DFT results

| Formula | Symmetry | Case | Method | Remark | Surface formation energy [J/m²] | measured |
|---|---|---|---|---|---|---|
| double perovskite InNaCs2F6 | - | (100) surface | r2SCAN | - | 0.41 | - |
| 8H-SiC | P63mc | (10-11) surface | r2SCAN | may be polar | 3.72 | SiC (hexagonal, P63mc): mean surface energy 3 J/m² |
| Al4C2SeS | I-4 | (110) surface | r2SCAN | - | 1.53 | - |
| monoclinic ThCu2Ba2S5 | C2/m | (31-1) surface | r2SCAN+rVV10 | - | 0.62 | - |